Calculated properties

At the r²SCAN+D4 level, a neutral Au-on-Ga antisite in SrMg2AuGa (I4mm) (25-atom cell, from the pure elements) shows a defect formation enthalpy ΔH_f of -0.78 eV. According to GGA-PBEsol, a Sb(Cu) center in orthorhombic CaCu2O3 (No. 59) (1 in 16) has a D(E) averaged from about 0.4 eV below to about 0.4 eV above E_F of 0.313 states/eV per atom. According to HISS, a (311)-oriented slab of IrSn2 (about 8 Å thick, with Pb for the outermost Sn) has a calculated band gap of 0.00 eV. According to DFT-LDA, Ba substituting for Ti in C15 TiCo2 (Fd-3m) (1 in 8) has a D(E) averaged from about 0.4 eV below to about 0.4 eV above E_F of 1.357 states/eV per atom. At the N12 level, a V(Si)^0 center (3-fold site) in orthorhombic CaLa2Cu4Si4 (No. 71) (33-atom cell) shows a D(E) averaged from about 0.4 eV below to about 0.4 eV above E_F of 0.480 states/eV per atom. At the HSE level, a Se(Br) center (4-fold site) in triclinic RbBr2Cl (No. 2) (1 in 12) (remark: doubtful) shows a calculated maximum bandgap in the neighbourhood of the Fermi energy of 1.782 eV. At the r²SCAN level, a V(Hf)^0 center (next to 12 Al, 1 Hf and 3 Sc) in trigonal ScHf3Al8 (No. 156) (36-atom cell) shows a D(E) averaged from about 0.4 eV below to about 0.4 eV above E_F of 0.365 states/eV per atom. At the r²SCAN+SOC level, monoclinic Sc5SbSe5 (No. 12) shows a calculated band gap of 0.00 eV.